Simulation summary

elemental silicon, Zn substitutional paired with a B substitutional, charge 0, spin 1/2, about Cs symmetry, nucleus: Si with 4 Si at 2.36 to 2.37 Å, 3.81 Å from the atom with the most spin, mean of 2 alike, the lower in isotropic coupling's size of 2 such; r2SCAN on HSE06 geometries (remark: the ground state is unsure; probably depends on the cell's size); integrated spin magnetization in the atom's Voronoi volume 0.018 electrons